Relaxed structures from a DFT study of InCp adsorbed on hydroxylated β-Ga2O3(010), with 5.8 terminal OH and 5.8 bridging OH per nm²

They can include metastable forms and reference structures, such as a clean host or a free molecule. Learned potentials proposed many of the starting structures, and made any amorphous part.

A slab (C5Ga48H37InO88), relaxed in r2SCAN+rVV10 with the first 64 atoms held:
179
Lattice="11.595 0 0 -2.9132 11.8541 0 0 0 33" pbc="T T F"
H 0.086 2.013 5
H 5.877 2.017 5.003
H 3.481 5.823 5.08
H 9.279 5.826 5.08
H 0.776 6.104 5.14
H 6.575 6.106 5.142
H 3.143 9.469 5.338
H 8.938 9.467 5.337
O 2.661 6.245 5.365
O 8.458 6.245 5.366
O -0.102 5.953 5.536
O 5.697 5.956 5.538
O 2.764 10.25 5.752
O 8.56 10.249 5.751
O -0.211 1.915 5.909
O 5.583 1.913 5.912
H -0.789 7.461 6.334
H 5.008 7.463 6.335
H 4.661 0.448 6.402
H 10.461 0.448 6.402
H -1.98 11.414 6.382
H 3.818 11.414 6.382
H 4.384 3.201 6.571
H 10.173 3.206 6.567
Ga 0.117 4.928 7.009
Ga 5.914 4.929 7.009
Ga 2.827 6.977 6.999
Ga 8.624 6.977 7
O 1.466 0.061 7.066
O 7.263 0.061 7.067
O -1.32 7.886 7.054
O 4.476 7.888 7.054
O 1.3 11.826 7.138
O 7.098 11.827 7.137
O 1.547 3.789 7.156
O 7.344 3.789 7.156
O 4.306 3.982 7.152
O 10.102 3.982 7.155
O 1.374 8.075 7.207
O 7.172 8.075 7.207
Ga 1.709 9.922 7.244
Ga 7.506 9.922 7.244
Ga 1.116 1.959 7.26
Ga 6.912 1.959 7.261
Ga 2.921 4.041 8.534
Ga 8.717 4.042 8.535
Ga 4.236 1.048 8.644
Ga 10.034 1.049 8.644
O 2.686 2.036 8.598
O 8.483 2.036 8.598
O 0.06 5.902 8.586
O 5.857 5.903 8.587
O 2.857 5.961 8.554
O 8.654 5.961 8.554
Ga -0.029 7.827 8.558
Ga 5.768 7.827 8.558
O 0.17 9.835 8.603
O 5.967 9.835 8.604
Ga -1.381 10.825 8.586
Ga 4.416 10.825 8.587
O 2.834 9.941 8.747
O 8.632 9.941 8.747
O 0.025 1.931 8.768
O 5.823 1.93 8.769
O -1.293 7.881 10.041
O 4.511 7.879 10.04
O 1.541 3.852 10.135
O 7.334 3.854 10.14
O 4.135 3.987 10.083
O 9.941 3.983 10.062
Ga -0.033 4.835 10.071
Ga 5.749 4.841 10.083
Ga 2.903 7.006 10.058
Ga 8.699 6.999 10.068
O 1.33 8.01 10.13
O 7.13 8.006 10.134
O -1.403 11.825 10.146
O 4.278 0.048 10.186
O 10.072 0.049 10.185
Ga 1.33 1.887 10.217
Ga 7.121 1.878 10.225
Ga 1.549 9.992 10.208
Ga 7.346 9.992 10.205
O 4.395 11.822 10.155
O 2.776 2.059 11.648
Ga 8.77 4.046 11.578
Ga 2.981 4.055 11.643
O 0.021 5.894 11.58
O 5.827 5.883 11.602
O 2.806 5.977 11.577
O 8.606 5.961 11.589
Ga -0.114 7.812 11.554
Ga 5.691 7.808 11.558
O 0.095 9.795 11.634
O 5.901 9.808 11.631
Ga 4.352 1.07 11.725
Ga 10.143 1.07 11.721
O 0.16 1.934 11.743
O 8.567 2.071 11.665
O 2.72 9.927 11.727
O 8.518 9.922 11.727
Ga -1.472 10.806 11.685
Ga 4.326 10.807 11.701
O 5.961 1.943 11.752
O -1.393 7.836 13.034
O 4.412 7.9 13.003
O 10.041 4.023 13.071
O 4.185 4.056 13.15
Ga 0.05 4.86 13.095
Ga 5.799 4.877 13.141
Ga 2.839 7.011 13.077
Ga 8.596 6.982 13.111
O 1.265 7.982 13.136
O 7.049 7.961 13.134
O 4.29 0.013 13.227
O 10.085 0.024 13.236
Ga 1.442 1.902 13.22
O 1.601 3.9 13.161
O 7.39 3.913 13.222
Ga 1.461 9.964 13.216
Ga 7.245 9.956 13.202
O -1.424 11.814 13.228
Ga 7.199 1.889 13.272
O 4.369 11.82 13.252
Ga -0.255 7.856 14.502
Ga 5.509 7.868 14.53
O 2.805 2.091 14.58
O 8.616 2.13 14.603
Ga 8.904 4.005 14.557
O 8.695 5.941 14.645
O 0.206 5.96 14.615
O 2.835 6.023 14.649
O 5.93 6.002 14.621
O 0.045 9.699 14.599
O 5.871 9.71 14.588
O 5.849 1.935 14.684
O 0.082 1.971 14.689
O 8.561 9.838 14.715
O 2.751 9.9 14.737
Ga 4.239 1.001 14.796
Ga 10.053 1.022 14.792
Ga 3.095 3.984 14.812
H 1.171 5.928 14.838
Ga -1.41 10.802 14.769
Ga 4.409 10.801 14.799
H 5.688 2.775 15.185
H 5.49 5.487 15.349
H 9.207 6.399 15.346
H 3.361 6.544 15.336
H 8.012 10.218 15.435
H 0.622 1.756 15.468
H 2.215 10.324 15.453
O 4.721 4.05 15.828
H 0.816 3.928 15.878
O 4.432 7.581 16.018
O -1.168 7.494 16.127
O 10.26 0.03 16.295
O 9.659 4.11 16.274
O 1.497 11.799 16.258
H 4.07 8.374 16.422
O 4.599 11.519 16.438
O -1.393 11.664 16.36
C 1.688 4.087 16.51
H -1.533 8.278 16.553
H 6.731 0.161 16.708
H 9.538 3.273 16.739
H -2.291 11.709 16.724
H 0.634 11.668 16.679
H 6.46 11.712 16.663
H 4.511 4.004 16.77
H 1.782 6.339 16.871
H 2.054 1.98 17.201
C 1.891 5.333 17.252
C 2.119 3.04 17.409
In -0.805 5.587 17.775
C 2.536 5.029 18.438
C 2.664 3.615 18.54
H 2.91 5.75 19.152
H 3.12 3.084 19.363
